Simulation summary

1. Ba4Ge3O10 (Cmce): r2SCANh E_f -2.52 eV atom⁻¹
2. Mn2CoAl (F-43m), double counting: fixed, bands: r2scan, kelvin: 600: r2SCAN+DMFT at 600 K with a fixed double counting, paramagnetic DMFT bandgap Eg in the PM phase 0.0 eV, largest PM-state long-lived site magnetic moment along one axis calculated with DMFT 2.45 Bohr magnetons, largest DMFT instantaneous on-site magnetic moment (z component) 2.91 Bohr magnetons